DFT results

At the SevenNet-0 (machine-learned potential) level, SrGa2O4 (strontium gallate) (P21/m, No. 11) (remark: without LO-TO splitting) shows a highest optical phonon frequency at Γ of 568 cm-1.
At the DFT (r2SCAN) level, Li2AgBiBr6 (R3) (+3% biaxial strain in the (0001) plane) (remark: without LO-TO splitting) shows a highest optical phonon frequency at Γ of 209 cm-1.
According to DFT (r2SCAN), HfZrN2 (Pmmn, No. 59) (remark: without LO-TO splitting) has a highest optical phonon frequency at Γ of 531 cm-1.
According to DFT (r2SCAN), LuAsS2 (Cm, No. 8) (remark: without LO-TO splitting) has a highest optical phonon frequency at Γ of 370 cm-1.
According to DFT (r2SCAN), AgNO3 (silver(I) nitrate) (R-3c, No. 167) (+3% shear, axes [0001] and [11-20]) (remark: without LO-TO splitting) has a highest optical phonon frequency at Γ of 1332 cm-1.
According to DFT-PBEsol, GaSrNaF6 (P312, No. 149) (remark: without LO-TO splitting) has a highest optical phonon frequency at Γ of 519 cm-1.
At the DFT (r2SCAN) level, AgSeO4 (P-1, No. 2) (remark: without LO-TO splitting) shows a highest optical phonon frequency at Γ of 855 cm-1.
At the MACE-MPA-0+D3(BJ) (machine-learned potential) level, H2HgNCl (Pmma) (-1% uniaxial strain along [010]) (remark: without LO-TO splitting) shows a highest optical phonon frequency at Γ of 3233 cm-1.